Calculated properties

r2SCAN meta-GGA gives ZrIBr in P31m a cell volume per atom of 31.3 A^3/atom.
r2SCAN meta-GGA predicts that CoPd₂H₂ in R3̄m has a heat of formation of 0.05 eV atom⁻¹.